{"compound": "substrate-free Hf0.5Zr0.5O2 film with a thickness of 6 cation layers, cut parallel to the (001) plane of the polar Pca21 crystal", "system": "H2O coverage of 4 per 26 Å² on each side, polar axis along [001], Hf and Zr on alternating planes, faces identified by the as-cut polarization", "method": "r2SCAN+rVV10", "remark": "not checked against measurements; the film left that phase as it relaxed, and what it became depends on the search", "cation layer 1 effective coordination number (layers numbered from the +P face)": 6.8, "cation layer 2 effective coordination number (layers numbered from the +P face)": 6.7, "cation layer 3 effective coordination number (layers numbered from the +P face)": 6.7, "cation layer 4 effective coordination number (layers numbered from the +P face)": 6.7, "cation layer 5 effective coordination number (layers numbered from the +P face)": 6.7, "cation layer 6 effective coordination number (layers numbered from the +P face)": 6.8}
{"compound": "substrate-free HfO2 film with a thickness of 6 cation layers, cut parallel to the (010) plane of the polar Pca21 crystal", "system": "polar axis ∥ c, double-sided NH3 adsorption at 1 per 26 Å² per face", "method": "r2SCAN+rVV10", "remark": "not checked against measurements", "effective coordination number (ECN) in cation layer 1 from the surface, top and bottom averaged": 6.0, "effective coordination number (ECN) in cation layer 2 from the surface, top and bottom averaged": 6.8, "effective coordination number (ECN) in cation layer 3 from the surface, top and bottom averaged": 6.9}
{"compound": "vacuum-separated ZrO2 (112) slab containing 8 cation planes and constructed from the tetragonal structure (space group P42/nmc)", "system": "top and bottom surfaces each with 2 H2O added per 37 Å², Miller indices of the 3.6 × 3.6 × 5.2 Å cell", "method": "r2SCAN+rVV10", "remark": "not checked against measurements; it may have no barrier to the lower form; only metastable", "effective coordination number (ECN) in cation layer 1 from the surface, top and bottom averaged": 5.9, "effective coordination number (ECN) in cation layer 2 from the surface, top and bottom averaged": 6.3, "effective coordination number (ECN) in cation layer 3 from the surface, top and bottom averaged": 6.6, "effective coordination number (ECN) in cation layer 4 from the surface, top and bottom averaged": 6.4}
{"compound": "free-standing TiO2(101) thin film (rutile, P42/mnm, 3 cation layers)", "system": "clean surface", "method": "r2SCAN+rVV10", "remark": "not checked against measurements", "effective coordination number (ECN) in cation layer 1 from the surface, top and bottom averaged": 4.4, "effective coordination number (ECN) in cation layer 2 from the surface, top and bottom averaged": 6.0}
{"compound": "free-standing (110) film of 5 cation layers cut from zinc blende (F-43m) AlN", "system": "indices defined for lattice constants 4.4, 4.4, 4.4 Å, nothing adsorbed", "method": "r2SCAN+rVV10", "remark": "not checked against measurements", "effective coordination number (ECN) in cation layer 1 from the surface, top and bottom averaged": 3.0, "effective coordination number (ECN) in cation layer 2 from the surface, top and bottom averaged": 4.0, "effective coordination number (ECN) in cation layer 3 from the surface, top and bottom averaged": 4.0}
{"compound": "free-standing rs-MgO(100) (bulk space group Fm-3m, thickness of 8 cation layers)", "system": "clean surface", "method": "r2SCAN+rVV10", "remark": "not checked against measurements", "effective coordination number (ECN) in cation layer 1 from the surface, top and bottom averaged": 5.0, "effective coordination number (ECN) in cation layer 2 from the surface, top and bottom averaged": 6.0, "effective coordination number (ECN) in cation layer 3 from the surface, top and bottom averaged": 6.0, "effective coordination number (ECN) in cation layer 4 from the surface, top and bottom averaged": 6.0}
{"compound": "freestanding 6-cation-layer (001) slab cleaved from bulk C2/m β-Ga2O3", "system": "indices defined for lattice constants 12.2, 3.0, 5.8 Å, nothing adsorbed", "method": "r2SCAN+rVV10", "remark": "not checked against measurements", "effective coordination number (ECN) in cation layer 1 from the surface, top and bottom averaged": 4.1, "effective coordination number (ECN) in cation layer 2 from the surface, top and bottom averaged": 4.9, "effective coordination number (ECN) in cation layer 3 from the surface, top and bottom averaged": 4.9}